{"formula": "As2Se2S", "sg": "R3m", "xc": "r2SCAN+rVV10", "As 4s orbital occupancy per atom": 1.9, "centre of gravity of the occupied As 4s states with respect to the top of the valence band [eV]": -10.35, "As 4p orbital occupancy per atom": 2.7, "Se 4p orbital occupancy per atom": 4.3, "centre of gravity of the occupied Se 4p states with respect to the top of the valence band [eV]": -3.01, "S 3p orbital occupancy per atom": 4.4}
{"formula": "Y₅Pd₆", "sg": "Cmmm, #65", "xc": "DFT (r2SCAN)", "Y 4d orbital occupancy per atom": 1.8, "yttrium 4d band centre (filled states only, Fermi level at zero) [eV]": -2.36, "Pd 4d orbital occupancy per atom": 9.3, "palladium 4d band centre (filled states only, Fermi level at zero) [eV]": -3.33}